Calculated properties

r2SCAN gives monoclinic GaVO$_{4}$ [C2/m, no. 12] a bulk modulus of 160 GPa.

PBE gives orthorhombic ZrVW [Cmcm, no. 63] a bulk modulus of 177 GPa.

r2SCAN predicts that tetragonal UCo$_{2}$Si$_{2}$ [I4/mmm, no. 139] (no spin) has a bulk modulus of 193 GPa.

r2SCAN predicts that hexagonal TaMo$_{2}$N$_{2}$ [P6$_{3}$/mmc, no. 194] has a bulk modulus of 334 GPa.